Computed values

PBEsol gives Co5CuAl4 (P4/mmm) a near-Fermi-level density of states (DOS, window half-width ≈ 0.2 eV) of 0.674 states/eV per atom, a near-E_F spin polarization of -38.06 %, a G_VRH of 116.7 GPa, a Young's modulus (Voigt–Reuss–Hill average) of 292.0 GPa, an elastic constant C11 of 297.7 GPa and an elastic constant C12 of 142.3 GPa.